Crystal  Case  Theory  Remark  Result
amorphous HfO2 surface with 6.7 F atoms per nm²  reaction [C6H7N]* + HfCl4 → [C6H7N]·HfCl4 at a full inhibitor layer of aniline (bound by aniline → aniline*; 3.3 per nm²), 1.19 nm² periodic slab, gas held at 10 Pa  transition-state theory on ωB97M-V//r2SCAN+rVV10  not checked against measurements; an unconfirmed saddle; one patch of a glass that a learned potential made; the slab has a lower form; with estimated vibrations  log10 of the net turnover frequency in s⁻¹ at 150 °C, neglecting competing reactions -5.1; log10 of the net turnover frequency in s⁻¹ at 250 °C, neglecting competing reactions -3.1; log10 of the net turnover frequency in s⁻¹ at 350 °C, neglecting competing reactions -2.0
clean TiN(100)  reaction [C8H17O3P]H* + MoCl5 → [C8H17O3P]MoCl4* + HCl at a full inhibitor layer of octylphosphonic acid (bound by OctPO3H2 → PC8H18O3* + ½ H2; 5.0 per nm²), less one molecule per cell,, 1.78 nm² supercell  r2SCAN+rVV10  not checked against measurements; an unconfirmed saddle  apparent barrier (transition state vs. separated reactants) -0.53 eV
a-SiO2 (4.1 OH/nm²) bearing O-Co(CO)2* formed by O-H* + CpCo(CO)2 → O-Co(CO)2* + CpH  reaction Co(CO)2* + H2 → Co(CO)(H2)* + CO, 1.45 nm² periodic slab, gas held at 10 Pa  transition-state theory on ωB97M-V//r2SCAN+rVV10  not checked against measurements; one patch of a glass that a learned potential made; the precursor's own reaction is doubtful; the slab has a lower form  E_a for desorption of the gaseous product (Arrhenius, 250 °C) 0.15 eV; decadic logarithm of the rate constant for release of the gaseous product from the surface in s⁻¹ at 250 °C 12.9
H-terminated 4H-SiC(0001) (one H per surface Si atom)  tricarbonyl(2,3-dimethylbutadiene)ruthenium adsorbed, 0.98 nm² supercell  transition-state theory on HSE06-D3(BJ)//r2SCAN+rVV10  not checked against measurements; on the hexagonally stacked one of this polytype's two terraces  log10 of the molecular desorption rate constant in s⁻¹ at 150 °C 11.9; log10 of the molecular desorption rate constant in s⁻¹ at 250 °C 13.0
bare Ru(0001)  bis(cyclopentadienyl)cobalt adsorbed on a full inhibitor layer of acetylacetone (enol) (bound by Hacac → C5H7O2* + ½ H2; 2.5 per nm²), less one molecule per cell,, 1.57 nm² cell  transition-state theory on rev-vdW-DF2//r2SCAN+rVV10  not checked against measurements; with estimated vibrations  k_B T² d ln k_des/dT for molecular desorption at 250 °C 0.98 eV; log10 of the molecular desorption rate constant in s⁻¹ at 150 °C 4.7; log10 of the molecular desorption rate constant in s⁻¹ at 250 °C 7.0; log10 of the molecular desorption rate constant in s⁻¹ at 350 °C 8.5
amorphous TiO2 with 4.1 OH per nm² plus the O-MoO2Br* groups left by O-H* + MoO2Br2 → O-MoO2Br* + HBr  reaction MoO2Br* + H2 → MoHO2* + HBr, 1.46 nm² periodic slab, gas held at 10 Pa  transition-state theory on ωB97M-V//r2SCAN+rVV10  not checked against measurements; one patch of a glass that a learned potential made; the precursor's own reaction is doubtful  Arrhenius activation energy at 250 °C, relative to the adsorbed state 1.34 eV; log10 of the rate constant from the adsorbed state in s⁻¹ at 250 °C -3.2; decadic logarithm of the reverse reaction rate constant, k in s⁻¹, at 250 °C 6.0; E_a for desorption of the gaseous product (Arrhenius, 250 °C) 0.30 eV; decadic logarithm of the rate constant for release of the gaseous product from the surface in s⁻¹ at 250 °C 12.0; log10 of the reactive sticking coefficient at 250 °C -15.5
H-terminated Si0.5Ge0.5(100)-(2×1) (one H per dimer atom)  reaction Si-H* + RuCp2 → Si-Ru(C5H5)* + CpH (with further changes of bonds; RuCp2 = bis(cyclopentadienyl)ruthenium), 1.22 nm² supercell  HSE06-D3(BJ)//r2SCAN+rVV10  not checked against measurements; one random arrangement of the alloy; the gaseous product is hardly bound there  E(adsorbed products) − E(separated reactants) 0.91 eV
bare tungsten(110)  HfI4 adsorbed on a full inhibitor layer of pyridine (bound by pyridine → C5H4N* + ½ H2; 4.7 per nm²), less one molecule per cell,, 1.48 nm² periodic slab, gas held at 10 Pa  transition-state theory on rev-vdW-DF2//r2SCAN+rVV10  not checked against measurements; it binds more strongly between the inhibitors; with estimated vibrations  log10 θ_mol,eq (fractional, non-reactive) at 250 °C -6.6
amorphous Si3N4 with 4.3 NH2 and 4.3 NH per nm², carrying the product of N-H* + Ru(acac)3 → N-Ru(acac)2* + Hacac  H2 adsorbed, 2.33 nm² supercell  transition-state theory on rev-vdW-DF2//r2SCAN+rVV10  not checked against measurements; one patch of a glass that a learned potential made; the slab has a lower form  log10 of the molecular desorption rate constant in s⁻¹ at 150 °C 12.9; log10 of the molecular desorption rate constant in s⁻¹ at 250 °C 12.9; log10 of the molecular desorption rate constant in s⁻¹ at 350 °C 12.8; log10 of the molecular desorption rate constant in s⁻¹ at 450 °C 12.8
amorphous MoO3 (OH coverage 4.1 nm⁻²) as native molybdenum oxide, functionalized via O-H* + MoOF4 → O-MoOF3* + HF  reaction MoOF3* + H2 → MoHOF2* + HF, 1.46 nm² supercell  HSE06-D3(BJ)//r2SCAN+rVV10  not checked against measurements; from a constrained structure, not a true saddle; one patch of a glass that a learned potential made; the precursor's own reaction is doubtful  apparent barrier (transition state vs. separated reactants) 1.48 eV
amorphous Al2O3 surface with 7.2 F atoms per nm²  reaction [C6H6N]H* + Ru(EtCp)2 → [C6H6N]Ru(EtCp)* + EtCpH (Ru(EtCp)2 = bis(ethylcyclopentadienyl)ruthenium) at a full inhibitor layer of aniline (bound by aniline → aniline*; 0.9 per nm²), 1.11 nm² supercell  rev-vdW-DF2//r2SCAN+rVV10  not checked against measurements; one patch of a glass that a learned potential made; the slab has a lower form  E(adsorbed products) − E(separated reactants) 0.60 eV
amorphous Si2N2O with 1.7 NH2, 3.4 OH and 3.4 NH per nm²  reaction O-H* + Ru(PhEt)(Et-chd) → O-Ru(Et-chd)(PhEt·H)* (Ru(PhEt)(Et-chd) = (1-ethyl-1,4-cyclohexadiene)(ethylbenzene)ruthenium), 1.18 nm² cell  r2SCAN+rVV10  not checked against measurements; its edge-sharing tetrahedra may be unusually reactive; one patch of a glass that a learned potential made; the slab has a lower form  ΔE_rxn (separated reactants → adsorbed products, surface annealed) 0.04 eV